Calculated properties

| Compound | Symmetry | Case | Method | Remark | Result |
|---|---|---|---|---|---|
| Ba2FeTaO6 | P4/mmm | +1.6% biaxial strain in the (001) plane, other dimensions held | BLYP | not the ground state | D(E) averaged from about 0.2 eV below to about 0.2 eV above EF 0.221 states/eV per atom; spin polarisation of the electronic states near the Fermi level -67.36 %; maximum local spin moment 3.691 Bohr magnetons; ΔE vs. the undeformed cell 7.055 meV/atom; average in-plane stress (tensile positive) 4.833 GPa |
| TaV2 | Cmmm | -0.8% uniaxial strain along [100] | SOGGA | - | D(E) averaged from about 0.2 eV below to about 0.2 eV above EF 1.579 states/eV per atom |
| orthorhombic plutonium germanide (PuGe) | Pnma, #62 | (100) plane strained biaxially by +1.5% | rVV10 | - | D(E) averaged from about 0.2 eV below to about 0.2 eV above EF 2.716 states/eV per atom; spin polarisation of the electronic states near the Fermi level 87.39 %; maximum local spin moment 5.040 Bohr magnetons |
| cubic Hf-Rh compound Hf₃Rh | Pm3̄n, #223 | - | PBEsol | - | D(E) averaged from about 0.2 eV below to about 0.2 eV above EF 1.162 states/eV per atom |
| orthorhombic Sc-Ta-Fe compound Sc₂TaFe | Imm2, #44 | - | HSE06 | - | D(E) averaged from about 0.2 eV below to about 0.2 eV above EF 0.390 states/eV per atom; Fermi velocity averaged over the Fermi surface 4.416 10⁵ m/s; polycrystalline shear modulus in the Voigt-Reuss-Hill approximation 81.29 GPa; isotropic Young's modulus in the Voigt–Reuss–Hill (VRH) scheme 198.2 GPa; Poisson's ratio from the Hill-averaged bulk and shear moduli 0.219; longitudinal sound velocity vl (polycrystalline) 5.490 km/s |
| tetragonal Hf-Rh-In compound HfRhIn₅ | P4/mmm, #123 | at 0.5 gigapascals | PBEsol | - | D(E) averaged from about 0.2 eV below to about 0.2 eV above EF 0.414 states/eV per atom |
| hexagonal Ba-Pt-Cu compound BaPt₃Cu₂ | P6/mmm, #191 | -2.4% uniaxial strain parallel to [0001] | HSE06 | - | D(E) averaged from about 0.2 eV below to about 0.2 eV above EF 0.223 states/eV per atom; ΔE vs. the undeformed cell 5.814 meV/atom; tension-positive uniaxial stress -4.371 GPa |
| rhombohedral Hf-Au-Cu-Ga compound Hf₄AuCu₂Ga | R3̄m, #166 | - | SOGGA | - | D(E) averaged from about 0.2 eV below to about 0.2 eV above EF 0.885 states/eV per atom |
| tetragonal Mn-Co-Pt compound Mn₂Co₅Pt | P4mm, #99 | - | LDA | - | D(E) averaged from about 0.2 eV below to about 0.2 eV above EF 1.459 states/eV per atom; spin polarisation of the electronic states near the Fermi level -9.71 %; maximum local spin moment 2.999 Bohr magnetons |
| Sr2HfTiSe6 | P4mm | - | LDA | - | D(E) averaged from about 0.2 eV below to about 0.2 eV above EF 0.189 states/eV per atom |
| Cd6InSb | I4/mmm | on the lattice of Au6InSb | OFR2 | doubtful | D(E) averaged from about 0.2 eV below to about 0.2 eV above EF 0.401 states/eV per atom |
| tetragonal molybdenum platinum silicide (MoPt₃Si₂) | P4/mmm, #123 | - | optB88-vdW | - | D(E) averaged from about 0.2 eV below to about 0.2 eV above EF 0.679 states/eV per atom |
| rhombohedral In₄BN₂As₃ | R3m, #160 | - | SCAN+rVV10 | - | D(E) averaged from about 0.2 eV below to about 0.2 eV above EF 0.144 states/eV per atom |
| orthorhombic copper germanide | - | - | LDA | - | D(E) averaged from about 0.2 eV below to about 0.2 eV above EF 0.267 states/eV per atom |
| rhombohedral tantalum indium carbide (Ta₂In₂C) | R3̄m, #166 | using the Zr₂In₂C cell parameters | HSE06 | - | D(E) averaged from about 0.2 eV below to about 0.2 eV above EF 0.309 states/eV per atom |
| tetragonal ThCuPO | P4/nmm, #129 | (110) plane strained biaxially by -1% | r2SCAN | - | D(E) averaged from about 0.2 eV below to about 0.2 eV above EF 0.035 states/eV per atom; ΔE vs. the undeformed cell 2.599 meV/atom; average in-plane stress (tensile positive) -2.521 GPa |
| ZrWS3Se | Pm | +4.5% uniaxial strain along [001] | r2SCAN+rVV10 | - | D(E) averaged from about 0.2 eV below to about 0.2 eV above EF 0.623 states/eV per atom; ΔE vs. the undeformed cell 17.70 meV/atom; tension-positive uniaxial stress 5.925 GPa |
| ScNb3C2P2 | P3m1 | +0.5% uniaxial strain along [1-100] | r2SCAN+D3(BJ) | - | D(E) averaged from about 0.2 eV below to about 0.2 eV above EF 0.221 states/eV per atom |
| Cd2WNbN4 | P-6m2 | at 5 GPa | r2SCAN | - | D(E) averaged from about 0.2 eV below to about 0.2 eV above EF 0.350 states/eV per atom |
| tetragonal Ti-Pt-Ni-Cd compound TiPtNiCd | I4̄m2, #119 | using the TiPtNiZn cell parameters | r2SCAN | - | D(E) averaged from about 0.2 eV below to about 0.2 eV above EF 0.456 states/eV per atom; Fermi velocity averaged over the Fermi surface 1.894 10⁵ m/s; maximum local spin moment 0.000 Bohr magnetons |
| tetragonal Mg-Hf-Sc compound Mg₂Hf₂Sc | I4/mmm, #139 | - | optPBE-vdW | - | D(E) averaged from about 0.2 eV below to about 0.2 eV above EF 0.916 states/eV per atom |
| monoclinic calcium mercury arsenide (Ca₃Hg₂As₄) | C2/m, #12 | using the Ca₃Zn₂As₄ cell parameters | r2SCAN | - | D(E) averaged from about 0.2 eV below to about 0.2 eV above EF 0.118 states/eV per atom; polycrystalline shear modulus in the Voigt-Reuss-Hill approximation 34.80 GPa; isotropic Young's modulus in the Voigt–Reuss–Hill (VRH) scheme 89.66 GPa; Poisson's ratio from the Hill-averaged bulk and shear moduli 0.288; longitudinal sound velocity vl (polycrystalline) 4.140 km/s; polycrystalline shear wave velocity 2.258 km/s |
| tetragonal Ni-Cu-Zn compound Ni₄Cu₃Zn | I4/mmm, #139 | - | PBEsol | doubtful: the average over energy may be far from the value at the Fermi level itself, and can even change the other way | D(E) averaged from about 0.2 eV below to about 0.2 eV above EF 1.210 states/eV per atom |
| tetragonal nickel thallium phosphide (Ni₅TlP) | P4/mmm, #123 | - | PBEsol | - | D(E) averaged from about 0.2 eV below to about 0.2 eV above EF 0.255 states/eV per atom; polycrystalline shear modulus in the Voigt-Reuss-Hill approximation 75.10 GPa; isotropic Young's modulus in the Voigt–Reuss–Hill (VRH) scheme 199.0 GPa; elastic modulus C11 275.9 GPa; elastic modulus C12 168.4 GPa; elastic modulus C13 132.1 GPa |
| orthorhombic B₃N₂Sb | Fmm2, #42 | - | vdW-DF | - | D(E) averaged from about 0.2 eV below to about 0.2 eV above EF 0.166 states/eV per atom |
| rhombohedral Ru-Co-Ni compound Ru₂Co₃Ni₂ | R3m, #160 | - | PBEsol | not the ground state | D(E) averaged from about 0.2 eV below to about 0.2 eV above EF 1.415 states/eV per atom; spin polarisation of the electronic states near the Fermi level -32.27 %; maximum local spin moment 1.454 Bohr magnetons |
| LaRuGe3 | I4mm | - | LDA | - | D(E) averaged from about 0.2 eV below to about 0.2 eV above EF 0.402 states/eV per atom |
| tetragonal chromium rhenium oxide (CrReO₆) | P4/mmm, #123 | - | PBEsol | - | D(E) averaged from about 0.2 eV below to about 0.2 eV above EF 0.291 states/eV per atom |
| hexagonal manganese gallium aluminum nitride (Mn₄GaAlN₂) | P6̄m2, #187 | using the Ti₄GaAlN₂ cell parameters | optPBE-vdW | - | D(E) averaged from about 0.2 eV below to about 0.2 eV above EF 0.852 states/eV per atom; spin polarisation of the electronic states near the Fermi level -5.01 %; maximum local spin moment 2.674 Bohr magnetons |
| In2Al3N3P2 | R3m | -1.5% uniaxial strain along [0001] | r2SCAN | - | D(E) averaged from about 0.2 eV below to about 0.2 eV above EF 0.061 states/eV per atom; ΔE vs. the undeformed cell 2.784 meV/atom; tension-positive uniaxial stress -3.633 GPa |
| tetragonal Np (neptunium) | P4/nmm, #129 | - | WC | - | D(E) averaged from about 0.2 eV below to about 0.2 eV above EF 2.124 states/eV per atom |
| orthorhombic Ni-Rh-Al compound NiRhAl₂ | Imm2, #44 | - | LDA | - | D(E) averaged from about 0.2 eV below to about 0.2 eV above EF 0.548 states/eV per atom; Fermi velocity averaged over the Fermi surface 4.382 10⁵ m/s |